First-principles data

the reaction SiCl3F* → SiCl3* + F* on Mo/Si-terminated tetragonal MoSi2(110)
functional: rev-vdW-DF2
remark: not checked against measurements
reaction energy for separately adsorbed reactants and products: 0.38 eV

amorphous In-Ga oxide (In:Ga = 1:1), Ga atom (bonded to 5 O; 3.06 Å from the defect) at an O vacancy holding one H (charge +1; as H on metal; the missing O was bonded to 3 In and 1 Ga; nearest metals Ga at 1.9 Å, In at 2.2 Å, In at 2.5 Å, In at 2.8 Å and In at 3.2 Å)
functional: r2SCAN meta-GGA
remark: not checked against measurements; a learned potential made the glass; without the cell's charged background, about 0.2 eV higher per unit of positive charge; with the core hole its sign may differ
Ga 1s BE shift (initial state only) vs. mean Ga BE of the defect-free film: 0.02 eV
initial-state Ga 1s core-level binding energy shift relative to the same atom in the defect-free structure: 0.06 eV

amorphous oxide of In and Zn in the atomic ratio 5:1, In atom (with a share of the trapped electrons; neighbours O at 2.16, 2.19 and 2.25 Å; nearest metal In at 3.01 Å; 1.9 Å from the defect) at an O vacancy (charge 0; the missing O was bonded to 3 In; nearest metals In at 1.9 Å, In at 2.5 Å, In at 2.5 Å, In at 3.1 Å and In at 3.3 Å)
functional: HSE06 on r²SCAN geometries
remark: such values missed their lab check, which had only other elements; a learned potential made the glass; it may ionize in a larger cell
¹¹⁵In nuclear quadrupole coupling constant (C_Q): -229 MHz
asymmetry parameter η of the electric field gradient tensor: 0.55

Si₀.₅Ge₀.₅(100)(2×1) at 1 ML Cl coverage (one Cl on each dimer atom), BCl3 adsorbed, 1.22 nm² of surface per supercell
functional: rev-vdW-DF2//r²SCAN+rVV10
remark: not checked against measurements; one random arrangement of the alloy
adsorption energy for molecular (undissociated) adsorption, negative if favourable: -0.23 eV

amorphous oxide of In and Ga in the atomic ratio 2:1, Ga atom (bonded to 4 O; 2.44 Å from the defect) at interstitial H (charge -1; as a hydroxyl; nearest metals Ga at 2.4 Å, In at 2.4 Å, Ga at 2.4 Å, In at 2.7 Å and Ga at 2.7 Å)
functional: HSE06 on r²SCAN geometries
remark: such values missed their lab check; a learned potential made the glass; the structure isn't a minimum in HSE06; metals trap two of the electrons, and in HSE06 such forms are almost never as stable as charge +1
⁷¹Ga quadrupole coupling constant (C_Q): 30.4 MHz

bare RuAl(110) surface, C atom (bonded to 3 C and Ru; one of 3 alike) of intact adsorbed (2,4-dimethylpentadienyl)(ethylcyclopentadienyl)ruthenium, θ = 1.00 nm⁻²
functional: RPBE ΔSCF on r²SCAN+rVV10 geometries
remark: not checked against measurements; partly dissociated, with a bond stretched by over 18%
core-level C 1s binding-energy shift (relative to C bonded to 3 C and Ru in gaseous Ru(EtCp)(dmpd), 1.43, 1.43, 1.50 and 2.15 Å from its heavy neighbours, after adding the adsorbate-free surface's work function): -1.14 eV

the gas-phase dissociation ZrF3 → ZrF2 + F
functional: B2GP-PLYP-D3(BJ)//ωB97X-D3(BJ)
remark: not checked against measurements; a ground state's spin is unsure
energy required to break the bond at T = 0 K: 6.93 eV

surface-bound CHCCHCHC on aluminum-terminated θ-CuAl₂(001)
functional: rev-vdW-DF2
minimum bond length from adsorbed-species carbon to surface aluminum: 1.96 Å
longest C–C bond in the adsorbed species: 1.43 Å
r_max(C–H), adsorbate-internal bonds: 1.11 Å

substrate-free HfO₂ film 8 cation layers thick, cut parallel to the (110) plane of the monoclinic P21/c crystal, 38 Å² surface cell, 2 H₂O added to each of the top and bottom faces
functional: one-shot HSE06 on r²SCAN+rVV10 orbitals and geometries
remark: not checked against measurements; sensitive to the arrangement of H
change in ionization potential relative to the bare film (from the bulk VBM, averaged over both surfaces): -0.46 eV

gas-phase reaction BH3 + H2S → BH2(SH) + H2
functional: CCSD(T)//PBE0-D3(BJ)
remark: not checked against measurements; the barrier from the reactants' complex may be much higher
one-step activation enthalpy at 298 K relative to the separated reactants: 22.3 kJ/mol

Al₃Ni₂ in P-3m1, diffusion of interstitial hydrogen, at the top of the highest barrier on the 3D diffusion pathway, 2 Al and 2 Ni neighboring H
functional: r2SCAN meta-GGA
closest H-Al contact: 1.69 Å
closest H-Ni contact: 2.01 Å
shortest distance from H to any Al site of the undistorted host lattice: 1.41 Å
H hop length: 1.84 Å

N on O's site in amorphous InGaZnO4, at an O site originally bonded to Ga at 1.83 Å, Zn at 1.93 Å, Zn at 1.96 Å, Fermi level at the conduction band minimum, against ½N2 and ½O2
functional: HSE06 (relaxed in HSE06)
remark: a learned potential made the glass; not checked against measurements, and a related check on crystals missed; one site in one model
E_form, charge state 0: 4.34 eV
E_form, charge state -1: 3.66 eV